{"formula": "uncovered (0001) face of cobalt", "case": "surface Co atom (bonded to 9 Co, and to O of the adsorbate; 0.1 Å above the adsorbate-free surface's top heavy atom; one of 2 alike) beside the adsorbed product of the step OH* → O* + H* (earlier: OH is adsorbed alone), coverage 1.19 per nm²", "xc": "RPBE ΔSCF on r2SCAN+rVV10 geometries", "remark": "the product may have lower forms; about the mean of a spin-split line", "ΔBE(Co 2p3/2) vs. the substrate peak [eV]": 0.03}